cubic intermetallic HfPdZn$_2$ (F$\bar{4}$3m) was studied in LDA, where its atomic volume equals 15 Å³ per atom.
Within vdW-DF3-opt2, tetragonal CuCaTeF (P4/nmm) is found to have a theoretical E$_g$ (direct) of 1.745 eV.